Calculated properties

Within Stillinger-Weber (force field), Cd2Hg2SeS2Te in Pm is found to have a lowest optical-branch frequency at the BZ center (negative for an imaginary mode) of 51.48 cm^-1. Within hybrid DFT (HSE06), Hf2Co in P-3m1 (remark: doubtful) is found to have a lowest optical-branch frequency at the BZ center (negative for an imaginary mode) of -186.3 cm^-1. Within hybrid DFT (HSE06), ScCu4Zn in F-43m is found to have a lowest optical-branch frequency at the BZ center (negative for an imaginary mode) of 89.87 cm^-1. Within MACE-MPA-0 (machine-learned potential), CsMgZn3P3 in Pmm2 is found to have a lowest optical-branch frequency at the BZ center (negative for an imaginary mode) of 41.39 cm^-1.